The reaction Ta-N + HBr → Ta-Br + H-N of one molecule with one Ta-N bond in Ta3N5 with an amorphous structure (for cleavage of one 1.9 Å bond selected for a low transition-state energy, where the attacked Ta has 6 N neighbors and the departing N has 2 Ta neighbors, with an Ta–N–Ta angle of 145°) was studied in PBE0-D3(BJ) on r2SCAN+rVV10 geometries (remark: a learned potential made the glass), where its calculated band gap at Γ of the host cell before the molecule is added equals 3.08 eV.
The reaction Al-N + H2S → Al-SH + H-N of one molecule with one Al-N bond in AlN with an amorphous structure (one typical site: 1.97 Å bond, attacked Al with 4 N neighbors, leaving N with 4 Al neighbors, angles to the bond 89°, 107° and 112°) was studied in PBE0-D3(BJ) on r2SCAN+rVV10 geometries (remark: a learned potential made the glass), where its calculated band gap at Γ of the host cell before the molecule is added equals 4.14 eV.
The reaction Si-O + HBr → Si-Br + H-O of one molecule with one Si-O bond in SiOCN (amorphous, 11 at% H, model formula Si40O40N18C10H14) (one representative site, d(Si–O) = 1.62 Å, ∠Si–O–Si = 120°, attacked Si bound to 3 O + 1 N, leaving O to 2 Si) was studied in PBE0-D3(BJ) on r2SCAN+rVV10 geometries (remark: the glass is a bond-switching model; the highest of 2 saddles; the attacked bond doesn't fully break; the search may have missed a lower form), where its calculated transition-state band gap at Γ equals 6.55 eV.
The reaction Si-Si + HCl → Si-Cl + H-Si of one molecule with one Si-Si bond in hydrogenated silicon-rich silicon nitride (SRN, a-SiN:H, H atomic fraction 13%) represented by Si52N56H16 (at one 2.43 Å bond picked for a low transition state, with the attacked Si bonded to 1 H, 2 N and 1 Si, and the leaving Si to 3 N and 1 Si at angles of 91°, 98° and 145° to the bond) was studied in PBE0-D3(BJ) on r2SCAN+rVV10 geometries (remark: the glass is a bond-switching model), where its calculated band gap at Γ of the host cell before the molecule is added equals 3.99 eV, its calculated reactant-state energy gap of the cell at the Gamma point (molecule alongside) equals 3.97 eV, its calculated transition-state band gap at Γ equals 3.62 eV and its calculated band gap E_g of the simulation cell (Γ point, product) equals 4.15 eV.
Within PBE0-D3(BJ) on r2SCAN+rVV10 geometries, the reaction La-O + HCl → La-Cl + H-O of one molecule with one La-O bond in LaAlO3 with an amorphous structure (one representative site: d(La–O) = 2.7 Å, attacked La neighbors 7 O, leaving O neighbors 2 Al + 2 La, ∠La–O–X = 77°, 92°, 134° from this bond) (remark: a learned potential made the glass) is found to have a calculated band gap at Γ of the host cell before the molecule is added of 6.04 eV.
The reaction Hf-O + H2S → Hf-SH + H-O of one molecule with one Hf-O bond in HfSiO4 with an amorphous structure (for cleavage of one 2.09 Å bond selected for a low transition-state energy, where the attacked Hf has 6 O neighbors and the departing O has 3 Hf neighbors, with angles of 97° and 151° to the bond at that O) was studied in r2SCAN+rVV10 (remark: a learned potential made the glass), where its calculated band gap at Γ of the host cell before the molecule is added equals 4.79 eV and its calculated reactant-state energy gap of the cell at the Gamma point (molecule alongside) equals 4.80 eV.
The reaction Si-O + HCl → Si-Cl + H-O of one molecule with one Si-O bond in MgSiO3 with an amorphous structure (for cleavage of one typical Si–O bond of length 1.73 Å, Si center bound to 4 O, departing O bound to 2 Si and 1 Mg, angles at O of 120° and 132° to the bond) was studied in PBE0-D3(BJ) on r2SCAN+rVV10 geometries (remark: a learned potential made the glass), where its calculated band gap at Γ of the host cell before the molecule is added equals 6.18 eV.
Within PBE0-D3(BJ) on r2SCAN+rVV10 geometries, the reaction Si-CH3 + CH3OH → Si-OCH3 + CH4 of one molecule with one Si-CH3 bond in organosilicate glass (SiCOH) with CH3/Si = 1 (Si22C22O33H66 model) (one bond chosen as representative, 1.84 Å long, coordination 3 O + 1 C at the attacked Si and 3 H + 1 Si at the leaving C, angles to the bond at that C 110°, 111°, 113°) (remark: the glass is a bond-switching model) is found to have a calculated band gap at Γ of the host cell before the molecule is added of 7.66 eV, a calculated reactant-state energy gap of the cell at the Gamma point (molecule alongside) of 7.30 eV, a calculated transition-state band gap at Γ of 6.76 eV and a calculated band gap E_g of the simulation cell (Γ point, product) of 7.69 eV.
Within PBE0-D3(BJ) on r2SCAN+rVV10 geometries, the reaction Sn-O + HF → Sn-F + H-O of one molecule with one Sn-O bond in ZnSnO3 with an amorphous structure (for cleavage of one 2.05 Å bond selected for a low transition-state energy, where the attacked Sn has 6 O neighbors and the departing O has 3 Sn neighbors, with angles of 109° and 144° to the bond at that O) (remark: a learned potential made the glass) is found to have a calculated band gap at Γ of the host cell before the molecule is added of 3.16 eV and a calculated reactant-state energy gap of the cell at the Gamma point (molecule alongside) of 3.16 eV.
Within PBE0-D3(BJ) on r2SCAN+rVV10 geometries, the reaction As-Se + HF → As-F + H-Se of one molecule with one As-Se bond in amorphous As2Se3 (at one 2.43 Å bond picked for a low product, with the attacked As bonded to 3 Se, and the leaving Se to 2 As at an angle of 88° to the bond) (remark: a learned potential made the glass) is found to have a calculated band gap at Γ of the host cell before the molecule is added of 2.62 eV, a calculated reactant-state energy gap of the cell at the Gamma point (molecule alongside) of 2.60 eV and a calculated band gap E_g of the simulation cell (Γ point, product) of 2.60 eV.
Within PBE0-D3(BJ) on r2SCAN+rVV10 geometries, the reaction Si-O + CH3OH → Si-OCH3 + H-O of one molecule with one Si-O bond in Si30C10O55H30 model of organosilicate glass (SiCOH) with a methyl-to-silicon ratio of 1:3 (at a typical Si–O–Si linkage of 147°, breaking bond 1.6 Å, target Si bonded to 4 O, leaving O to 2 Si) (remark: the glass is a bond-switching model) is found to have a calculated band gap at Γ of the host cell before the molecule is added of 8.00 eV, a calculated reactant-state energy gap of the cell at the Gamma point (molecule alongside) of 7.15 eV and a calculated band gap E_g of the simulation cell (Γ point, product) of 7.68 eV.
The reaction Sn-O + H2O → Sn-OH + H-O of one molecule with one Sn-O bond in SnO2 with an amorphous structure (scissile bond of 1.97 Å chosen to give a low-energy product, attacked Sn center 5-fold coordinated by O, departing O 2-fold by Sn with a bond angle of 142°) was studied in r2SCAN+rVV10 (remark: a learned potential made the glass; the attacked bond doesn't fully break), where its calculated transition-state band gap at Γ equals 1.38 eV and its calculated band gap E_g of the simulation cell (Γ point, product) equals 1.27 eV.
The reaction P=O + H2 → P(H)-OH of one molecule with one P=O bond in Si32P4O74 supercell representing PSG with Si/P = 8 (representative site with d(P=O) = 1.45 Å, nearest-neighbour O at 1.45, 1.57, 1.57 and 1.58 Å from the attacked P, =O atom bound to 1 P) was studied in PBE0-D3(BJ) on r2SCAN+rVV10 geometries (remark: the glass is a bond-switching model), where its calculated band gap at Γ of the host cell before the molecule is added equals 7.93 eV, its calculated reactant-state energy gap of the cell at the Gamma point (molecule alongside) equals 7.99 eV, its calculated transition-state band gap at Γ equals 6.52 eV and its calculated band gap E_g of the simulation cell (Γ point, product) equals 7.75 eV.
Within PBE0-D3(BJ) on r2SCAN+rVV10 geometries, the reaction Si-O + NH3 → Si-NH2 + H-O of one molecule with one Si-O bond in amorphous CaMgSi2O6 (at one 1.62 Å bond picked for a low transition state, with the attacked Si bonded to 4 O, and the leaving O to 1 Si, 2 Mg and 1 Ca at angles of 77°, 96° and 147° to the bond) (remark: a learned potential made the glass; the highest of 3 saddles; the attacked bond doesn't fully break) is found to have a calculated transition-state band gap at Γ of 4.75 eV.